Q: What does HSE give for GaY2Te (space group #166) (remark: doubtful: it includes the strain energy of another functional's geometry)?
A: The formation energy per atom is -1.12 eV per atom.

Task: estimate the B3LYP result for MgCsBr3 (space group #194).
Answer: calculated E_gap 5.61 eV

Task: estimate the GGA-PBEsol result for Ti3Pt4 (space group I4/mmm).
Answer: volume per atom 15.6 Å3/atom

Q: What does HSE06+BSE give for Ca2SSe (space group #166) (under uniaxial strain of -1.5% in the [0001] direction)?
A: The refractive index at 589 nm including excitonic effects is 2.493.

Q: What does GGA-PBEsol give for Ta4Mo (space group I4/m)?
A: The second-order elastic constant C33 is 313.9 GPa, the second-order elastic constant C44 is 65.09 GPa, the ħω_p (directional average) is 6.711 eV, the basal-plane Drude plasma energy ħω_p is 6.194 eV, the Drude plasma frequency for light polarized along c is 7.641 eV and the direction-averaged ρλ is 6.046 10⁻¹⁶ Ω m².

Task: estimate the r²SCAN result for AgCuAl2O4 (space group P-6m2) (+1% biaxial strain in the (0001) plane).
Answer: unit cell dimension a 2.891 Å, c-axis lattice parameter 11.75 Å, D_calc 5.649 g/cm3, mean nearest-neighbour (NN) spacing 1.923 Å, minimum first-shell distance around O 1.864 Å and maximum distance from O to its first-shell neighbors 2.110 Å

Task: estimate the r²SCAN result for Cd2Mg2Se3S (space group #1).
Answer: D_calc 4.342 g/cm3, mean nearest-neighbour (NN) spacing 2.537 Å, unit cell dimension a 4.054 Å, cell parameter along the b axis 6.507 Å, c-axis lattice parameter 8.119 Å and average distance from S to its 4 nearest neighbors 2.530 Å

Q: What does HSE give for Ga3AlTe6 (space group #1)?
A: The D_calc is 5.131 g/cm3, the mean nearest-neighbour (NN) spacing is 2.597 Å, the unit cell dimension a is 7.339 Å, the cell parameter along the b axis is 7.375 Å, the c-axis lattice parameter is 8.014 Å and the average distance from the Te site to the atoms in its nearest-neighbour shell is 2.645 Å.